Calculations on the (20-21) surface of Ru3B2 (P63/mmc) with r²SCAN yield a vacuum work function of 4.9 eV.
Calculations on the (20-21) surface of Ta4Rh3 (P6/mmm) with r²SCAN yield a vacuum work function of 4.3 eV.
Calculations on the (111) facet of Ir-Fe-Al compound Ir₂FeAl (Fm3̄m) with r²SCAN yield a vacuum work function of 4.7 eV.
With GGA-PBEsol, we obtain for the (113) facet of magnesium palladium silicide (Mg₃Pd₁₃Si₂) (P4/mmm) a vacuum work function of 4.7 eV.
Calculations on the (101̄0) facet of Mg-Co-Ni compound Mg₂CoNi₃ (P6₃/mmc) with r²SCAN yield a vacuum work function of 3.9 eV.
Calculations on the (10-12) surface of GeSiTe3 (P-31m) with r2SCAN+rVV10 yield a vacuum work function of 4.8 eV.
With r2SCAN+U, we obtain for the (010) facet of MgNiIr₅CdB₂ (Cmmm) (no spin) a vacuum work function of 5.0 eV.
Calculations on the (100) facet of zirconium nickel antimonide (ZrNiSb) (F4̄3m) (no spin) with r²SCAN yield a vacuum work function of 3.9 eV.
With r²SCAN, we obtain for the (001) facet of barium platinum gallium oxide (BaPtGaO) (P4/nmm) a vacuum work function of 1.3 eV.
With r²SCAN, we obtain for the (201) facet of Ir-Sn compound IrSn₂ (Cmce) a vacuum work function of 4.6 eV.
Calculations on the (101) facet of manganese iron boride (MnFe₂B) (Pnma) with r²SCAN yield a vacuum work function of 4.0 eV.
Calculations on the (0001) facet of barium carbide (BaC₆) (P6₃/mmc) with r²SCAN yield a vacuum work function of 2.5 eV.
Calculations on the (201) facet of Nb-Co-Ga compound Nb₄CoGa (P4/mcc) (no spin) with r²SCAN yield a vacuum work function of 4.0 eV.
With r²SCAN, we obtain for the (11-22) surface of LaAl2 (P6/mmm) a vacuum work function of 3.3 eV.
With r²SCAN, we obtain for the (110) surface of RuSi2 (C2/m) a vacuum work function of 4.9 eV.
Calculations on the (001) facet of V-Ni-Cu-Pb compound VNi₄Cu₂Pb (I4̄m2) (no spin) with r²SCAN yield a vacuum work function of 4.1 eV.
Calculations on the (116) facet of Zr-Zn-Ga compound ZrZnGa₂ (I4/mmm) with r²SCAN yield a vacuum work function of 4.0 eV.
With r²SCAN, we obtain for the (202̄3) facet of Ba-La-Cu compound BaLaCu₄ (P6/mmm) a vacuum work function of 2.8 eV.
With r²SCAN, we obtain for the (0001) facet of LiZr₂Ta₂C₃O₂ (R3̄m) a vacuum work function of 1.2 eV.
Calculations on the (001) facet of Hf-Cd compound HfCd (P4/nmm) with r²SCAN yield a vacuum work function of 3.9 eV.
Calculations on the (11-22) surface of LaNi4B (P6/mmm) (no spin) with r²SCAN yield a vacuum work function of 3.5 eV.
Calculations on the (110) facet of zirconium telluride (ZrTe) (I4₁md) with r2SCAN+rVV10 yield a vacuum work function of 3.5 eV.
With r²SCAN, we obtain for the (112̄0) facet of Zr-Re-Os compound Zr₂Re₃Os (R3̄) a vacuum work function of 3.9 eV.
With r²SCAN, we obtain for the (011̄8) facet of KGd₂H₂S₂ (R3̄m) a vacuum work function of 2.3 eV.
Calculations on the (105) facet of yttrium nickel antimonide (Y₂NiSb₂) (I4̄2d) (no spin) with r2SCAN+rVV10 yield a vacuum work function of 3.9 eV.
Calculations on the (210) facet of tungsten boride (WB₂) (Pmmn) with r²SCAN yield a vacuum work function of 4.1 eV.
With r²SCAN, we obtain for the (001) facet of zirconium zinc silicide (ZrZnSi) (Pnma) a vacuum work function of 4.3 eV.
Calculations on the (331) facet of Heusler Co₂TaGa with r²SCAN yield a vacuum work function of 4.6 eV.
With r²SCAN, we obtain for the (331) surface of LiTiPd2 (Fm-3m) a vacuum work function of 3.9 eV.
With r²SCAN, we obtain for the (101̄2) facet of Fe-Co-Ga compound Fe₂Co₃Ga (P3̄m1) a vacuum work function of 4.8 eV.
Calculations on the (103) facet of niobium oxide (Nb₆O) (Fddd) with GGA-PBEsol yield a vacuum work function of 4.5 eV.
With r²SCAN, we obtain for the (0001) facet of Al₂GeSe (R3̄m) a vacuum work function of 5.2 eV.